Computed values

## Rh₃NiGa₂ (space group No. 164), +1.5% [0001]/[11-20] shear strain
HISS results
average DOS within approximately ±0.2 eV of the Fermi level: 0.161 states/eV per atom
spin polarization near the Fermi level: -17.57 %
largest local spin magnetic moment μ_spin: 1.482 Bohr magnetons
E(ε) − E(0): 0.904 meV/atom
tangential stress: 1.499 GPa

## AgRhCuSi (space group No. 216)
RPA@r²SCAN results
enthalpy of formation: -0.1 eV/atom